Calculated properties

amorphous Ga-Zn mixed oxide with a molar Ga-to-Zn ratio of 1:1, O atom (neighbours Ga at 1.91 Å (which has 4 O), Zn at 1.96 Å (3 O), Zn at 2.07 Å (4 O), Zn at 2.14 Å (4 O); 3.06 Å from the defect) at an O vacancy with one H 2.2 Å away (charge -1; as H on metal; the missing O was bonded to 1 Ga and 3 Zn; the metals nearest to the vacant site are Ga at 1.5 Å, Zn at 1.7 Å, Zn at 1.8 Å, Zn at 2.0 Å and Ga at 3.3 Å)
functional: HSE06 on r2SCAN geometries
remark: such values missed their lab check; a learned potential made the glass; metals trap two of the electrons
¹⁷O QCC (C_Q): 1.81 MHz
asymmetry η_Q of the quadrupole coupling tensor: 0.36

amorphous Ga-Zn mixed oxide with a molar Ga-to-Zn ratio of 1:5, O atom (bonded to 4 Zn at 1.92 to 2.02 Å), quenched structure 7, no defects
functional: HSE06 on r2SCAN geometries
remark: such values missed their lab check; a learned potential made the glass
¹⁷O QCC (C_Q): -1.31 MHz

amorphous In-Ga oxide (In:Ga = 1:1), O atom (bonded to 2 In and 1 Ga at 1.87 to 2.12 Å), defect-free, quenched sample 5
functional: HSE06 on r2SCAN geometries
remark: such values missed their lab check; a learned potential made the glass
¹⁷O QCC (C_Q): 6.31 MHz

amorphous In-Ga mixed oxide with a molar In-to-Ga ratio of 1:5, O atom (bonded to 2 In and 1 Ga at 1.98 to 2.12 Å), quenched structure 7, no defects
functional: HSE06 on r2SCAN geometries
remark: such values missed their lab check; a learned potential made the glass
¹⁷O QCC (C_Q): 4.47 MHz

amorphous In-Ga mixed oxide with a molar In-to-Ga ratio of 1:2, O atom (bonded to 3 In and 1 Ga; 2.78 Å from the defect) at an O vacancy holding one H (charge -1; as H on metal; the missing O was bonded to 1 In and 2 Ga; nearest metals Ga at 1.5 Å, In at 1.6 Å, Ga at 2.3 Å, Ga at 3.3 Å and In at 3.4 Å)
functional: LAK on r2SCAN geometries
remark: such values missed their lab check; a learned potential made the glass; metals trap two of the electrons, and in HSE06 such forms are almost never as stable as charge +1
¹⁷O QCC (C_Q): 1.81 MHz

amorphous Ga2O3, O atom (bonded to 3 Ga at 1.84 to 1.92 Å), quenched structure 5, no defects
functional: HSE06 on r2SCAN geometries
remark: such values missed their lab check; a learned potential made the glass
¹⁷O QCC (C_Q): 6.63 MHz

amorphous Ga-Zn mixed oxide with a molar Ga-to-Zn ratio of 1:2, O atom (bonded to 1 Ga and 2 Zn; 2.94 Å from the defect) at interstitial H (charge -1; as H on metal; nearest metals Zn at 1.7 Å, Ga at 1.7 Å, Ga at 2.7 Å, Zn at 2.8 Å and Zn at 3.1 Å)
functional: HSE06 on r2SCAN geometries
remark: such values missed their lab check; a learned potential made the glass; usually not the lowest form at this charge
¹⁷O QCC (C_Q): 4.23 MHz

amorphous indium gallium zinc oxide with an atomic ratio of In:Ga:Zn = 1:3:6, O atom (bonded to 4 Zn at 1.96 to 2.04 Å), quenched structure 5, no defects
functional: DFT (r2SCAN)
remark: such values missed their lab check; a learned potential made the glass
¹⁷O QCC (C_Q): -2.27 MHz
asymmetry η_Q of the quadrupole coupling tensor: 0.39

amorphous indium gallium zinc oxide with an atomic ratio of In:Ga:Zn = 1:2:1, O atom (bonded to 3 Ga; 3.31 Å from the defect) at an O vacancy with one H 2.3 Å away (charge -1; as H on metal; the missing O was bonded to 1 In, 2 Ga and 1 Zn; the metals nearest to the vacant site are Ga at 1.6 Å, In at 1.7 Å, Ga at 2.5 Å, Zn at 2.6 Å and In at 3.7 Å)
functional: HSE06 on r2SCAN geometries
remark: such values missed their lab check; a learned potential made the glass; metals trap two of the electrons, and in HSE06 such forms are almost never as stable as charge +1
¹⁷O QCC (C_Q): 5.57 MHz

amorphous In-Ga oxide (In:Ga = 3:1), O atom (bonded to 3 In and 1 Ga; 2.57 Å from the defect) at an O vacancy (charge +2; the missing O was bonded to 2 In and 2 Ga; nearest metals Ga at 2.0 Å, Ga at 2.1 Å, In at 2.6 Å, In at 2.7 Å and In at 3.6 Å)
functional: LAK on r2SCAN geometries
remark: such values missed their lab check; a learned potential made the glass
¹⁷O QCC (C_Q): -2.37 MHz

amorphous indium gallium zinc oxide with an atomic ratio of In:Ga:Zn = 3:2:1, O atom (bonded to 4 In; 3.04 Å from the defect) at an O vacancy (charge 0; the missing O was bonded to 2 In and 1 Ga; nearest metals In at 1.5 Å, In at 1.8 Å, Ga at 2.2 Å, In at 3.6 Å and Ga at 3.7 Å)
functional: DFT (r2SCAN)
remark: such values missed their lab check; a learned potential made the glass; the structure isn't a minimum in HSE06; the sign means little, as η is near 1
¹⁷O QCC (C_Q): -2.07 MHz
asymmetry η_Q of the quadrupole coupling tensor: 0.91

amorphous indium gallium zinc oxide with an atomic ratio of In:Ga:Zn = 1:4:1, O atom (bonded to 1 In, 1 Ga and 1 Zn; 2.90 Å from the defect) at interstitial H (charge -1; as H on metal; nearest metals Ga at 1.7 Å, Zn at 1.9 Å, Ga at 2.5 Å, Ga at 2.6 Å and Ga at 3.2 Å)
functional: DFT (r2SCAN)
remark: such values missed their lab check; a learned potential made the glass; usually not the lowest form at this charge
¹⁷O QCC (C_Q): 4.22 MHz
asymmetry η_Q of the quadrupole coupling tensor: 0.86

amorphous indium gallium zinc oxide with an atomic ratio of In:Ga:Zn = 10:1:1, O atom (bonded to 1 In, 1 Ga and 1 Zn; 2.48 Å from the defect) at an O vacancy holding one H (charge -1; as H on metal; the missing O was bonded to 3 In and 1 Ga; nearest metals In at 1.8 Å, Ga at 1.9 Å, In at 2.4 Å, In at 2.8 Å and In at 3.4 Å)
functional: LAK on r2SCAN geometries
remark: such values missed their lab check; a learned potential made the glass; it may ionize in a larger cell; metals trap two of the electrons, and in HSE06 such forms are almost never as stable as charge +1
¹⁷O QCC (C_Q): 3.75 MHz

amorphous InGaZnO4 (cooled at 3 K/ps), O atom (bonded to 3 In and 1 Ga; 2.95 Å from the defect) at an O vacancy holding one H (charge -1; as H on metal; the missing O was bonded to 3 Ga; nearest metals Ga at 1.7 Å, Ga at 2.0 Å, Ga at 2.2 Å, Ga at 3.0 Å and Zn at 3.3 Å)
functional: LAK on r2SCAN geometries
remark: such values missed their lab check; a learned potential made the glass; metals trap two of the electrons, and in HSE06 such forms are almost never as stable as charge +1
¹⁷O QCC (C_Q): -2.41 MHz

amorphous In-Zn mixed oxide with a molar In-to-Zn ratio of 2:1, O atom (bonded to 2 In and 1 Zn; 3.84 Å from the defect) at interstitial H (charge +1; as a hydroxyl; nearest metals In at 2.6 Å, In at 2.7 Å, In at 3.0 Å, In at 3.1 Å and In at 3.1 Å)
functional: DFT (r2SCAN)
remark: such values missed their lab check; a learned potential made the glass; includes a lasting rearrangement of the glass
¹⁷O QCC (C_Q): -2.52 MHz
asymmetry η_Q of the quadrupole coupling tensor: 0.58

amorphous Ga-Zn mixed oxide with a molar Ga-to-Zn ratio of 5:1, O atom (of a hydroxyl; neighbours Ga at 1.92 Å (which has 5 O), Ga at 1.95 Å (4 O); H at 0.989 Å; 0.99 Å from the defect) at interstitial H (charge +1; as a hydroxyl; nearest metals Ga at 2.4 Å, Ga at 2.4 Å, Ga at 2.4 Å, Ga at 2.5 Å and Ga at 2.9 Å)
functional: HSE06 on r2SCAN geometries
remark: such values missed their lab check; a learned potential made the glass
¹⁷O QCC (C_Q): 5.69 MHz
asymmetry η_Q of the quadrupole coupling tensor: 0.68

amorphous indium gallium zinc oxide with an atomic ratio of In:Ga:Zn = 4:2:3, O atom (neighbours Ga at 1.91 Å (which has 4 O), Zn at 2.00 Å (3 O), In at 2.13 Å (5 O); 2.35 Å from the defect) at an O vacancy with one H 3.7 Å away (charge -1; as H on metal; the missing O was bonded to 1 In, 1 Ga and 2 Zn; the metals nearest to the vacant site are Zn at 1.6 Å, In at 2.0 Å, In at 2.2 Å, Zn at 2.3 Å and Ga at 3.0 Å)
functional: DFT (r2SCAN)
remark: such values missed their lab check; a learned potential made the glass; it may ionize in a larger cell; metals trap two of the electrons, and in HSE06 such forms are almost never as stable as charge +1
¹⁷O QCC (C_Q): 4.97 MHz
asymmetry η_Q of the quadrupole coupling tensor: 0.66

amorphous In-Zn mixed oxide with a molar In-to-Zn ratio of 5:1, O atom (bonded to 2 In and 2 Zn; 3.09 Å from the defect) at an O vacancy holding two H (charge +2; as one H on metal and a hydroxyl; the missing O was bonded to 2 In and 1 Zn; nearest metals Zn at 1.8 Å, In at 2.2 Å, In at 2.5 Å, In at 3.4 Å and In at 3.4 Å)
functional: LAK on r2SCAN geometries
remark: such values missed their lab check; a learned potential made the glass; the sign means little, as η is near 1
¹⁷O QCC (C_Q): -1.19 MHz

amorphous In-Ga mixed oxide with a molar In-to-Ga ratio of 2:1, O atom (bonded to 3 In and 1 Ga at 1.93 to 2.34 Å), quenched structure 4, no defects
functional: DFT (r2SCAN)
remark: such values missed their lab check; a learned potential made the glass
¹⁷O QCC (C_Q): -1.03 MHz
asymmetry η_Q of the quadrupole coupling tensor: 0.22

amorphous Ga-Zn mixed oxide with a molar Ga-to-Zn ratio of 2:1, O atom (bonded to 4 Ga at 1.85 to 2.25 Å), quenched structure 4, no defects
functional: HSE06 on r2SCAN geometries
remark: such values missed their lab check; a learned potential made the glass; the sign means little, as η is near 1
¹⁷O QCC (C_Q): -2.47 MHz

amorphous In-Ga-Zn oxide (In:Ga:Zn = 2:3:1), O atom (bonded to 1 In and 2 Ga; 3.08 Å from the defect) at an O vacancy (charge 0; the missing O was bonded to 2 In, 1 Ga and 1 Zn; nearest metals Zn at 1.6 Å, Ga at 1.7 Å, In at 2.4 Å, In at 2.6 Å and In at 3.5 Å)
functional: DFT (r2SCAN)
remark: such values missed their lab check; a learned potential made the glass
¹⁷O QCC (C_Q): 5.06 MHz
asymmetry η_Q of the quadrupole coupling tensor: 0.11

amorphous indium gallium zinc oxide with an atomic ratio of In:Ga:Zn = 2:1:3, O atom (bonded to 4 In and 1 Zn at 2.10 to 2.53 Å), quenched structure 7, no defects
functional: DFT (r2SCAN)
remark: such values missed their lab check; a learned potential made the glass
¹⁷O QCC (C_Q): -0.80 MHz
asymmetry η_Q of the quadrupole coupling tensor: 0.44

amorphous indium gallium zinc oxide with an atomic ratio of In:Ga:Zn = 4:1:1, O atom (bonded to 3 In; 3.83 Å from the defect) at an O vacancy (charge +2; the missing O was bonded to 3 In; nearest metals In at 2.3 Å, In at 2.4 Å, In at 2.8 Å, In at 3.6 Å and In at 3.6 Å)
functional: DFT (r2SCAN)
remark: such values missed their lab check; a learned potential made the glass; includes a lasting rearrangement of the glass
¹⁷O QCC (C_Q): 5.83 MHz
asymmetry η_Q of the quadrupole coupling tensor: 0.26

amorphous In-Zn oxide (In:Zn = 1:1), O atom (bonded to 3 In and 1 Zn; 3.67 Å from the defect) at an O vacancy (charge +2; the missing O was bonded to 2 In and 2 Zn; nearest metals Zn at 2.4 Å, In at 2.5 Å, Zn at 2.7 Å, In at 2.8 Å and Zn at 2.9 Å)
functional: DFT (r2SCAN)
remark: such values missed their lab check; a learned potential made the glass
¹⁷O QCC (C_Q): -2.19 MHz
asymmetry η_Q of the quadrupole coupling tensor: 0.77